Calculated properties

hexagonal ordered Sc0.5Al0.5N in P-6m2, +4.5% shear deformation between [1-100] and [0001] by DFT (LDA) -> mean NN distance 2.017 Å, smallest first-neighbour distance of scandium 2.017 Å, longest Sc bond length in the first coordination shell 2.152 Å
orthorhombic GeVCSn in Pmm2, at the lattice parameters of GeSiCSn by DFT-PBE -> mean NN distance 2.130 Å, avg. NN distance at the V site (2 neighbors) 1.891 Å
trigonal ordered Mg0.75Zn0.25O in P3m1, biaxially strained by +3% in the (11-20) plane, cell otherwise fixed by DFT-PBEsol -> mean NN distance 2.012 Å, smallest first-neighbour distance of oxygen 2.003 Å, longest O bond length in the first coordination shell 2.037 Å
orthorhombic HfZr2SiO8 in Pmm2, at the lattice parameters of HfZr2TiO8 by DFT-PBEsol -> mean NN distance 2.000 Å, avg. NN distance at the Si site (4 neighbors) 1.938 Å
Mg2CuGeO4 in Cm, +1.5% uniaxial strain along [001], other dimensions held by rev-vdW-DF2 -> mean NN distance 2.029 Å, smallest first-neighbour distance of magnesium 2.023 Å, longest Mg bond length in the first coordination shell 2.160 Å
tetragonal Y2VPO8 in I-4m2, biaxially strained by -3% in the (001) plane, cell otherwise fixed by DFT-r2SCAN -> mean NN distance 1.714 Å, smallest first-neighbour distance of phosphorus 1.534 Å, longest P bond length in the first coordination shell 1.534 Å
hexagonal TaMoN2Br2 in P-6m2, at the lattice parameters of TaMoN2I2 by PBE+D3(BJ) -> mean NN distance 2.381 Å, avg. NN distance at the Br site (3 neighbors) 2.644 Å
trigonal Y3Sc2AlN6 in P3m1, uniaxial [11-20] strain of +2.4%, laterally clamped by DFT-PBE -> mean NN distance 2.302 Å, smallest first-neighbour distance of scandium 2.301 Å, longest Sc bond length in the first coordination shell 2.334 Å
HfZr3Se8 in R-3m, +5.4% shear strain between [0001] and [1-100] by DFT-r2SCAN -> mean NN distance 2.679 Å, smallest first-neighbour distance of hafnium 2.645 Å, longest Hf bond length in the first coordination shell 2.915 Å
trigonal PtMoTeO8 in P3m1, at the lattice parameters of ZrMoTeO8 by PBE+D3(BJ) -> mean NN distance 1.828 Å, avg. NN distance at the Pt site (6 neighbors) 1.992 Å
rock-salt AgF in Fm-3m, +2.25% biaxial strain in the (001) plane, other dimensions held by DFT-PBE -> mean NN distance 2.510 Å, smallest first-neighbour distance of silver 2.510 Å, longest Ag bond length in the first coordination shell 2.566 Å
tetragonal Ir2Cu in I4/mcm, at the lattice parameters of Al2Cu by DFT-PBEsol -> mean NN distance 2.462 Å, avg. NN distance at the Ir site (15 neighbors) 2.917 Å